trigonal CaLa2Se3 (P-3m1) by r2SCAN+SOC → calculated band gap 0.0 eV
tetragonal Hf3Si2 (P4/mbm), -2% equibiaxial strain in (110) by HSE03 → calculated band gap 0.0 eV